Computed values

r²SCAN+rVV10 predicts that the reaction SH* → S* + H* (decomposition of an adsorbed fragment; the group's H moves to a surface Si atom that is two bonds from its site, and its S atom bonds to a surface Si atom that is two bonds from its site) at the two atoms of one dimer (Si-SH and Si-H) on Si(001) 2×1 surface without co-adsorbates (2.36 nm² cell) (remark: this method missed its lab check on barriers; a spin crossing wasn't calculated) has a reaction barrier referenced to the starting point of the path of 0.70 eV. transition-state theory on r²SCAN+rVV10 gives the reaction Hf(NO3)4 → HfN4O12* (with its ring open) at a full inhibitor layer of acetic acid (bound by AcOH → C2H3O2* + ½ H2; 6.7 per nm²), less one molecule per cell, on clean Cu(111) surface (1.48 nm² cell, gas at 10 Pa) (remark: not checked against measurements; the inhibitors move aside, over an unknown barrier; the top may be a constrained point on the way into the layer; with estimated vibrations) an activation energy of the reaction from the adsorbed state, from the local Arrhenius slope at 250 °C of 0.07 eV, a base-10 logarithm of the Arrhenius A factor for reaction from the adsorbed precursor state in s⁻¹ at 250 °C of 13.0, a log10 of the surface reaction rate constant relative to the adsorbed state, k in s⁻¹, T = 250 °C of 12.3, a log kb (base 10, backward reaction, s⁻¹) at 250 °C of -2.2 and a log10 of the reaction probability at 250 °C of 0.0. rev-vdW-DF2 predicts that adsorbed RhCl(CO)2 on Rh(111) with preadsorbed CO at 7.9 per nm² (1.01 nm² cell) (remark: an adsorbed state may be short-lived) has a net adsorbate charge (Bader partitioning of the electron density) of -0.03 e, an adsorption-induced work function change of -0.48 eV and a largest harmonic frequency of the adsorbed species of 2061 cm^-1. DFT-r2SCAN predicts that an O atom (bonded to 4 Zn; 3.82 Å from the defect) at interstitial H (charge -1; as a hydroxyl; nearest metals Zn at 2.3 Å, Zn at 2.6 Å, Zn at 2.6 Å, Zn at 2.6 Å and Zn at 2.7 Å) in amorphous In-Zn oxide (In:Zn = 1:2) (remark: such values missed their lab check; a learned potential made the glass; it may ionize in a larger cell; metals trap two of the electrons, and in HSE06 such forms are almost never as stable as charge +1) has a C_Q(¹⁷O) of 2.01 MHz and a η (EFG) of 0.37. harmonic transition-state theory on r²SCAN+rVV10//rev-vdW-DF2 gives the reaction Ru(tmm)(CO)3* → Ru(tmm)(CO)2* + CO* on Ru(0001) precovered with 7.5 NH per nm² (1.59 nm² cell, tmm: trimethylenemethane) (remark: the same calculation in rev-vdW-DF2 missed its lab check on clean surfaces' barriers; the barrier may be too high, as the path starts above the reactants' lowest state; an earlier saddle may be higher; may be too fast, as any rise to the separated fragments isn't counted) a decadic logarithm of the forward rate coefficient in s⁻¹ at 200 °C of 6.9, a decadic logarithm of the forward rate coefficient in s⁻¹ at 300 °C of 8.1, a decadic logarithm of the forward rate coefficient in s⁻¹ at 400 °C of 9.0 and a log10 γ (reaction probability per gas-phase collision with the surface, no blocking by the layer, 300 °C) of 0.0. optB88-vdW//rev-vdW-DF2 gives MoCl2(ads) → MoCl(ads) + Cl(ads) on the Mo(111) surface (remark: the same calculation in rev-vdW-DF2 missed its lab check) an intrinsic activation energy of the surface step, from the adsorbed reactant of 0.24 eV. PBEsol ΔSCF on r²SCAN+rVV10 geometries gives a surface O atom (bonded to H and Zr, and to Si of the adsorbate; donating an H bond to Cl; 0.4 Å above the adsorbate-free surface's top heavy atom) beside reacted Si(nPr)Cl3 (split into C3H7Cl2Si (on O and Zr) and Cl (on Zr)) on hydroxylated m-ZrO2(-111) slab with 4.5 bridge-bonded OH per nm² of surface (coverage 0.75 per nm²) (remark: its lab check passed, but had no case like this; other products may be lower) an EB(O 1s) (adsorbate-free surface E_vac = 0, calibrated to one experimental line) of 537.11 eV and an O 1s CLS relative to the substrate component of 2.28 eV. LC-ωPBE predicts that a Si dangling bond (backed by two Si and one O) near the interface of SiO2 on Si(001) (1.2 Å into the Si from interface 1, total charge 0, reaction: Si• + NH3 → Si-NH2 + H) (remark: one path at one site in one model; the released atom ends up bonded, not free; an end point may not be fully relaxed; not checked against measurements) has an initial-state energy, EIS, with the lone neutral dangling bond and NH3 in the gas phase as the energy zero of 0.09 eV.